First-principles data

silicon, Sb_{Si}-S_{Si} pair, charge 0, spin 1/2, about C3v symmetry, nucleus: Si with 4 Si at 2.35 to 2.36 Å, 3.86 Å from the atom with the most spin, mean of 3 alike by HSE (remark: the cell is far too small for this state; the isotropic part lacks core polarization) → principal ²⁹Si hyperfine value (smallest in size) -18.1 MHz, principal ²⁹Si hyperfine value (middle in size) -18.3 MHz, principal ²⁹Si hyperfine value (largest in size) -20.4 MHz